ωB97X-D3(BJ) run on gaseous i-Si4H10⁺, doublet, cation of: isotetrasilane finished: lowest Hirshfeld spin population on one silyl ligand = 0.03, highest Hirshfeld spin population on one silyl ligand = 0.28